DFT results

With r2SCAN molecular dynamics, we obtain for the recoil ejection of F from the surface of dimerized Si(100) (2×1) carrying 5.1 F atoms/nm² on former Cl sites of an adlayer of one Cl per dimer atom (F recoil perpendicular to and away from the surface, site 0.42 Å below the outermost atom, 1 F–Si surface bond, cell area 1.18 nm², 0 K) (remark: this method missed its lab check on differences between elements' cohesive energies) a threshold recoil energy of 6.75 eV and a ratio of threshold recoil energy to frozen-atom removal energy of 1.18.